Calculated properties

| Compound | System | Method | Remark | Result |
|---|---|---|---|---|
| tetragonal rutile SnO2 | Rh_{Sn} center, Δμi = 0 for all elements, relative to the elemental phases | rev-vdW-DF2 with HSE06 band edges | not checked against measurements | formation energy with Fermi level in mid gap 3.02 eV; most stable charge with Fermi level in mid gap 1 e |
| gas-phase reaction [Zn(Me-amd)2]2 → 2 Zn(Me-amd)2 | Me-amd: N,N'-dimethylacetamidinato | a collision-limit estimate on r2SCAN-D4//PBE0-D3(BJ) | not checked against measurements | log10 of an upper bound on the high-pressure rate constant in s⁻¹ (200 °C) 6.5; log10 of an upper bound on the high-pressure rate constant in s⁻¹ (300 °C) 9.1; log10 of an upper bound on the high-pressure rate constant in s⁻¹ (400 °C) 11.0 |